First-principles data

crystal  space group  case  functional  E_f [eV/atom]
ZrCa4N4  P-1  -  r²SCAN  -1.3
Bi3SbSe6  R3m  -  HSE06+D3  -0.4
CrTi7C16O48  P-1  -  r²SCAN  -1.9
MnFe4B2P  I4/mcm  -  r²SCAN  -0.3
zinc hexafluorotitanate  R-3  -  r²SCAN0  -3.4
LiMn2Al8  Cm  -  r²SCAN  -0.2
Hf23TiN12  Pmm2  -  r²SCAN  -1.3
Al2OsPa  P21/m  -  r²SCAN  -0.5
TlDy2N  P63/mmc  -  r²SCAN  -1.2
NaHoHf2O6  Imm2  -  r²SCAN+rVV10  -3.6
monoclinic tantalum ditelluride  C2/m  no spin  r²SCAN+rVV10  -0.4
Sn2CaO5  Cmcm  -  HSE06  -2.0
Zr10Ba15LiO35  I-4  no spin  r²SCAN  -3.4
erbium hafnate pyrochlore  -  -  r²SCAN  -3.9
CrCeF6  Fm-3m  -  r²SCAN+U  -3.7
Pt8BaK3  R3m  -  r²SCAN  -0.5